With r2SCAN meta-GGA, we obtain for LaSbS3 (space group Pna21) a net magnetization of 0.0 μB per atom.

With the study of a defect (r2SCAN, against HSE06's band edges), we obtain for the O_i defect in Y3AlO6 (space group Cmc21) an E_form (mid-gap Fermi level, growth conditions favoring the defect) of 1.06 eV and an interstitial E_f at EF = Eg/2 (elemental chemical potential) of -0.04 eV.

With r2SCAN meta-GGA, we obtain for CoPd7Si8 (space group P-1) a net magnetization of 0.0 μB per atom.

Calculations on FeIn(BO3)2 (space group R-3) (start: r²SCAN) with G0W0@r2SCAN yield a fundamental gap from single-shot GW on top of r²SCAN of 3.87 eV, a smallest same-spin direct gap from G0W0 on top of r²SCAN of 3.87 eV, a CBM spin splitting (G0W0, r²SCAN starting point) of 0.00 eV and an exchange splitting of the valence band maximum from G₀W₀ on top of r²SCAN of 0.00 eV.

Calculations on Sr3CuZr4(AsO4)8 (space group P1) with GGA-PBEsol yield a bulk elastic modulus of 54 GPa.

Calculations on BaCuScS3 (space group Cmcm) with r2SCAN meta-GGA yield a ΔHf of -1.9 eV per atom.

With DD-RSH-CAM, we obtain for 14H-silicon carbide an offset of the lowest direct gap above the band gap calculated with DD-RSH-CAM of 1.22 eV.

With r2SCAN meta-GGA, we obtain for ErPt5Si (space group P4/mmm) a ΔHf of -1.0 eV per atom.